According to r2SCAN ΔSCF on r2SCAN+rVV10 geometries, a surface Hf atom (bonded to 3 O and 4 F, and to O of the adsorbate; 2.1 Å below the adsorbate-free surface's top heavy atom) beside intact adsorbed H2O2 on fluorinated m-HfO₂(1̄11) at a coverage of 18.3 F atoms nm⁻² (0.76 nm⁻² coverage) (remark: its lab check passed, but had no case like this; the surface is metastable, as it has a lower form; a bond of the surface opens; less sure for a transition metal in a compound) has a core-level Hf 4f7/2 binding-energy shift (relative to the substrate's own line) of 0.98 eV, an initial-state part of the Hf 4f7/2 shift (relative to the substrate's own line) of 0.73 eV and a final-state (screening) part of the Hf 4f7/2 shift (relative to the substrate's own line) of 0.25 eV.